Simulation summary

| formula | symmetry | functional | remark | magnetic moment [μB/atom] |
|---|---|---|---|---|
| Ca6Ni7 intermetallic | No. 166 | r2SCAN | the magnetic order is undecided | 0.03 |
| Li8Hg3S7 | C2/m | r2SCAN | - | 0.00 |